* gaseous Sb(NCO)2, name: bis(isocyanato)antimony: ωB97M-V//ωB97X-D3(BJ) (remark: not checked against measurements) adiabatic electron affinity 2.09 eV
* the reaction H2* → 2 H* on Si-terminated NiSi2(111) precovered with 9.5 Cl per nm², 1.15 nm² cell: RPBE//rev-vdW-DF2 (remark: the surface itself rearranges; DFT didn't follow the whole path) energy barrier for the surface reaction from the adsorbed initial state 1.25 eV, transition-state energy relative to the separately adsorbed products 1.17 eV, transition-state energy relative to the gas-phase reactant 1.25 eV, ΔΔE_TS (covered − clean, each vs. gas phase) 0.33 eV
* amorphous Si4O5N2, reaction Si-O + HBr → Si-Br + H-O of one molecule with one Si-O bond, at one 1.61 Å bond picked as typical, with the attacked Si bonded to 3 O and 1 N, and the leaving O to 2 Si at an angle of 149° to the bond: r²SCAN+rVV10 (remark: a learned potential made the glass; the attacked bond doesn't fully break) transition-state ΔZPE with respect to the free molecule and the bare glass 0.14 eV, ZPE correction to ΔE_rxn (relative to the separated gas molecule and glass) 0.15 eV
* corundum (Al2O3), nearest-neighbor C(Al)–Zr(Al) pair, charge -1, spin 1/2, about C1 symmetry, nucleus: O with 3 Al at 1.77 to 1.88 Å, 2.45 Å from the atom with the most spin: HSE06 (remark: this charge is never the stable one) ¹⁷O principal hyperfine coupling constant (smallest in magnitude) -18.8 MHz, ¹⁷O principal hyperfine coupling constant (middle by magnitude) -18.9 MHz, ¹⁷O principal hyperfine coupling constant (largest in magnitude) -33.8 MHz, core-polarization contribution to the ¹⁷O isotropic hyperfine coupling constant 3.49 MHz
* clean monoclinic HfO2(-111) surface, one impact of a neutral 50 eV Ar atom, impact at θ_i = 75°, aimed 1.67 Å off Hf lying 0.9 Å below the top and 1.94 Å off O lying 0.4 Å below the top, slab held at 0 K: r²SCAN molecular dynamics (remark: not checked against measurements; one trajectory, not a mean) polar exit angle θ_f of scattered Ar, measured from the normal 76 degrees, angle between the incoming and outgoing velocity vectors of the reflected argon 29 degrees
* single S adatom on bare CoSi2(111), ending in a Si-Co-Si trilayer: r²SCAN+rVV10 shortest interatomic distance to Si at the top of the lowest hopping barrier 2.05 Å, transition-state height above the clean surface's topmost atom, for the lowest-barrier hop 1.44 Å, Bader charge at the saddle point of the lowest-barrier hop -0.97 e, abs(μ_spin) on the adatom (Hirshfeld, easiest-hop saddle) 0.00 Bohr magnetons
* ZrO2 (monoclinic, P21/c), epitaxially strained to the (011) plane of the polar phase at -2% biaxial strain, in its own lowest-energy orientation: LDA (remark: not checked against measurements) energy difference from the polar Pca2_1 film, E − E_film(Pca2_1) -27.0 meV per formula unit
* bare Ir(111), ordered monolayer of the thiol C11H24S (R-SH → RS* + ½ H2, R = undecyl), 5.24 molecules per nm², 1 per cell: r²SCAN+rVV10 on rev-vdW-DF2 geometries (remark: this kind of calculation missed its lab check; such changes were mostly too negative) work function shift ΔΦ on coating -2.37 eV